Calculated properties

bare TiN(100), inhibitor layer of (dimethylamino)dimethyl(3,3,3-trifluoropropyl)silane (bound by SiMe2(C2H4CF3)(NMe2) → SiC7H15NF3* + ½ H2), 1.78 nm² cell, 0.6 molecules per nm² by r2SCAN+rVV10 (remark: this layer may not form) -> mean length of the C-Ti bonds to the surface 2.22 Å, mean length of the N-Ti bonds to the surface 2.43 Å, mean Bader charge of a molecule's largest adsorbed fragment -0.68 e, change in the cell's dipole moment from the uninhibited surface (positive if its positive end points outward) 0.06 e Å
clean Cu(111) surface, reaction HfCl4 → HfCl3* + Cl* at a full inhibitor layer of benzoic acid (bound by PhCOOH → C7H5O2* + ½ H2; 5.4 per nm²), less one molecule per cell,, cell footprint 1.48 nm², gas pressure set to 10 Pa by transition-state theory on r2SCAN+rVV10 (remark: not checked against measurements; from a constrained structure, not a true saddle; the inhibitors move aside, over an unknown barrier; the product can fall back, so it assumes a further step that takes 1 s; the top may be a constrained point on the way into the layer; with estimated vibrations) -> log10 of the net rate per site in s⁻¹, ignoring competing reactions (150 °C) -8.2, log10 of the net rate per site in s⁻¹, ignoring competing reactions (250 °C) -7.5, log10 of the net rate per site in s⁻¹, ignoring competing reactions (350 °C) -8.2
clean W(110) surface, reaction C2H5S* → C2H5* + S* at a full inhibitor layer of diethyl disulfide (bound by Et2S2 → 2 C2H5S*; 2.7 per nm²), cell footprint 1.48 nm² by r2SCAN+rVV10 (remark: this method missed its lab check on layers' densities and losses) -> activation barrier 0.25 eV
hydroxylated m-ZrO2(-111) slab carrying 4.5 bridging OH per nm², reaction MoCl5 → MoCl4* + Cl* at a full inhibitor layer of ethanol (bound by EtOH + OH* → C2H5O* + H2O; 4.5 per nm²), less one molecule per cell,, cell footprint 1.33 nm² by HSE06-D3(BJ)//r2SCAN+rVV10 (remark: not checked against measurements; in the adsorbed product the ligand only bridges to the surface; other bonds change too) -> reaction energy (from the separated reactants to the adsorbed products) -3.23 eV
clean Co(0001) surface, reaction Ru(tmm)(CO)3 → Ru(tmm)(CO)2* + CO* (Ru(tmm)(CO)3 = tricarbonyl(trimethylenemethane)ruthenium) at a full inhibitor layer of butanal (bound by butanal → C4H7O* + ½ H2; 6.1 per nm²), less one molecule per cell,, cell footprint 1.47 nm², gas pressure set to 10 Pa by transition-state theory on rev-vdW-DF2//r2SCAN+rVV10 (remark: not checked against measurements; from a constrained structure, not a true saddle; the inhibitors move aside, over an unknown barrier; the reference layer relaxed to a lower form; the top may be a constrained point on the way into the layer; with estimated vibrations) -> log10 of the rate constant of the reaction from the adsorbed state in s⁻¹ (250 °C) -14.7
ZnO(0001) (wurtzite, hydroxylated, bridging OH 5.6/nm²), reaction MoO2Cl2 → MoO2Cl* + Cl* at a full inhibitor layer of (dimethylamino)trimethylsilane (bound by SiMe3(NMe2) + H* → SiC3H9* + C2H7N; 2.8 per nm²), less one molecule per cell,, cell footprint 1.44 nm², gas pressure set to 10 Pa by transition-state theory on r2SCAN+rVV10 (remark: not checked against measurements; the polar slab has an unscreened field; the product can fall back, so it assumes a further step that takes 1 s; with estimated vibrations) -> log10 of the net rate per site in s⁻¹, ignoring competing reactions (250 °C) 2.8, log10 of the net rate per site in s⁻¹, ignoring competing reactions (400 °C) 2.3, log10 of the net rate per site in s⁻¹, ignoring competing reactions (550 °C) 1.6
clean Pt(111) surface, reaction [C4H9O3P]H* + HfCl4 → [C4H9O3P]HfCl3* + HCl at a full inhibitor layer of butylphosphonic acid (bound by BuPO3H2 → PC4H10O3* + ½ H2; 4.8 per nm²), cell footprint 1.67 nm², gas pressure set to 10 Pa by transition-state theory on optB88-vdW//r2SCAN+rVV10 (remark: not checked against measurements; from a constrained structure, not a true saddle; with estimated vibrations) -> Arrhenius activation energy of the reaction from the adsorbed state (250 °C) 0.72 eV, log10 of the rate constant of the reaction from the adsorbed state in s⁻¹ (250 °C) 6.2, log10 of the reaction probability per collision (250 °C) -2.4
amorphous HfO2 with 6.7 OH per nm², carrying the product of Mo(cht)(CO)3 → Mo(cht)(CO)2* + CO, reaction Mo(cht)(CO)2* + H2 → Mo(cht)(CO)(H2)* + CO (with further changes of bonds), 1.19 nm² cell by r2SCAN+rVV10 (remark: one patch of a glass that a learned potential made; the precursor's own reaction is doubtful; the reference surface relaxed to a lower form; the surface rearranged as it relaxed) -> Mo-H distance at the transition state (a bond that the reaction forms) 1.77 Å, Mo-C distance at the transition state (a bond that the reaction breaks) 3.31 Å, lower bound on the transition state's imaginary frequency 31 cm-1
clean Ru(0001) surface, reaction TiBr4 → TiBr3* + Br* at a full inhibitor layer of (dimethylamino)trimethylsilane (bound by SiMe3(NMe2) → SiC5H14N* + ½ H2; 1.9 per nm²), cell footprint 1.57 nm², gas pressure set to 10 Pa by transition-state theory on optB88-vdW//r2SCAN+rVV10 (remark: not checked against measurements; from a constrained structure, not a true saddle; the adsorbed precursor is ionized, so this holds only at about one per cell; the inhibitors move aside, over an unknown barrier; the top may be a constrained point on the way into the layer; with estimated vibrations) -> Arrhenius activation energy of the reaction from the adsorbed state (400 °C) 0.34 eV, log10 of the rate constant of the reaction from the adsorbed state in s⁻¹ (400 °C) 10.3, log10 of the forward rate per site in s⁻¹, ignoring the reverse reaction (400 °C) 3.0
W native oxide, modeled as a-WO3 with 4.1 OH/nm², reaction MoO2(acac)2 → MoO2(acac)* + acac* (MoO2(acac)2 = bis(acetylacetonato)dioxomolybdenum), cell footprint 1.46 nm², gas pressure set to 10 Pa by transition-state theory on optB88-vdW//r2SCAN+rVV10 (remark: r2SCAN+rVV10 missed its lab check on sticking probabilities; a higher saddle may lie on the way; an approximate top, which may be no true saddle; one patch of a glass that a learned potential made; with estimated vibrations) -> Arrhenius activation energy of the reaction from the adsorbed state (250 °C) 0.91 eV, log10 of the rate constant of the reaction from the adsorbed state in s⁻¹ (250 °C) 3.6, log10 of the reverse rate constant in s⁻¹ (250 °C) 0.6, log10 of the forward rate per site in s⁻¹, ignoring the reverse reaction (250 °C) 3.1
a-Si3N4 surface bearing 4.3 NH2 groups and 4.3 NH groups per nm², reaction N-H* + Hf(NMe2)4 → N-Hf(NMe2)3* + HNMe2 (Hf(NMe2)4 = tetrakis(dimethylamido)hafnium) at a full inhibitor layer of phenol (bound by phenol → C6H5O* + H*; 1.7 per nm²), cell footprint 1.16 nm² by ωB97M-V//r2SCAN+rVV10 (remark: not checked against measurements; its edge-sharing tetrahedra may be unusually reactive; one patch of a glass that a learned potential made; the slab has a lower form) -> transition-state energy (relative to the separated reactants) -0.26 eV, activation barrier (from the adsorbed state) 0.98 eV, shift of the transition-state energy by the inhibitor (inhibited less uninhibited surface, each at its best site) 0.73 eV, reaction energy (from the separated reactants to the adsorbed products) -0.98 eV, reaction energy (from the separated reactants to the separated products) -1.17 eV
amorphous SiO2 film surface with an areal OH density of 4.1/nm², reaction O-H* + NiCp2 → O-Ni(C5H5)* + CpH (NiCp2 = bis(cyclopentadienyl)nickel) at a full inhibitor layer of (dimethylamino)trimethylsilane (bound by SiMe3(NMe2) + H* → SiC3H9* + C2H7N; 2.8 per nm²), cell footprint 1.45 nm², gas pressure set to 10 Pa by transition-state theory on HSE06-D3(BJ)//r2SCAN+rVV10 (remark: not checked against measurements; one patch of a glass that a learned potential made; the slab has a lower form; with estimated vibrations) -> log10 of the net rate per site in s⁻¹, ignoring competing reactions (150 °C) -26.5, log10 of the net rate per site in s⁻¹, ignoring competing reactions (250 °C) -21.4, log10 of the net rate per site in s⁻¹, ignoring competing reactions (350 °C) -18.0
OH-terminated a-MoO3 (4.1 OH/nm²) as a model for molybdenum native oxide, bis(ethylcyclopentadienyl)ruthenium adsorbed on a full inhibitor layer of bis(dimethylamino)dimethylsilane (bound by SiMe2(NMe2)2 + H* → SiC4H12N* + C2H7N; 2.0 per nm²), less one molecule per cell,, cell footprint 1.46 nm² by transition-state theory on rev-vdW-DF2//r2SCAN+rVV10 (remark: not checked against measurements; one patch of a glass that a learned potential made; the adsorbed precursor is ionized, so this holds only at about one per cell; with estimated vibrations) -> Arrhenius activation energy of molecular desorption (250 °C) 0.76 eV, log10 of the rate constant of molecular desorption in s⁻¹ (150 °C) 9.2, log10 of the rate constant of molecular desorption in s⁻¹ (250 °C) 11.0, log10 of the rate constant of molecular desorption in s⁻¹ (350 °C) 12.1
AlN(0001), with NH2 on three in four of the top Al atoms and NH3 on the rest, carrying the product of Mo(PhEt)2 → Mo(PhEt)* + PhEt, H2 adsorbed, cell footprint 1.00 nm² by transition-state theory on optB88-vdW//r2SCAN+rVV10 (remark: not checked against measurements; its electronic state is in doubt; the polar slab has an unscreened field; the precursor's own reaction is doubtful) -> Arrhenius activation energy of molecular desorption (250 °C) 0.02 eV, log10 of the rate constant of molecular desorption in s⁻¹ (150 °C) 11.8, log10 of the rate constant of molecular desorption in s⁻¹ (250 °C) 11.9, log10 of the rate constant of molecular desorption in s⁻¹ (350 °C) 11.9, log10 of the rate constant of molecular desorption in s⁻¹ (450 °C) 11.9
Mo(110) surface covered by half a monolayer of oxygen on triply coordinated sites in a (2×1) pattern, reaction MoCl5 → MoCl4* + Cl* at a full inhibitor layer of (dimethylamino)trimethylsilane (bound by SiMe3(NMe2) → SiC3H9* + C2H6N*; 1.1 per nm²), cell footprint 1.82 nm², gas pressure set to 10 Pa by transition-state theory on optB88-vdW//r2SCAN+rVV10 (remark: not checked against measurements; an upper limit; other bonds change too; the inhibitors move aside, over an unknown barrier; with estimated vibrations) -> log10 of the net rate per site in s⁻¹, ignoring competing reactions (250 °C) 4.1, log10 of the net rate per site in s⁻¹, ignoring competing reactions (400 °C) 4.1, log10 of the net rate per site in s⁻¹, ignoring competing reactions (550 °C) 3.3
amorphous Al2O3 film surface with an areal OH density of 7.2/nm², trimethylindium adsorbed on a full inhibitor layer of aniline (bound by aniline + OH* → C6H6N* + H2O; 4.5 per nm²), less one molecule per cell,, cell footprint 1.11 nm² by transition-state theory on HSE06-D3(BJ)//r2SCAN+rVV10 (remark: not checked against measurements; one patch of a glass that a learned potential made; the slab has a lower form; with estimated vibrations) -> Arrhenius activation energy of molecular desorption (250 °C) 1.10 eV, log10 of the rate constant of molecular desorption in s⁻¹ (150 °C) 7.4, log10 of the rate constant of molecular desorption in s⁻¹ (250 °C) 9.9, log10 of the rate constant of molecular desorption in s⁻¹ (350 °C) 11.6